CaCu$_2$ZnAl intermetallic (No. 44) by DFT (r2SCAN) → unscreened plasma energy of free electrons 6.62 eV, least unscreened plasma energy over polarisations 5.91 eV, lowest plasmon 12.14 eV, plasmonic quality −ε1/ε2 at 633 nm 1.4, sunlight absorbed by an opaque piece 23 %, daylight through a 10 nm film 35 %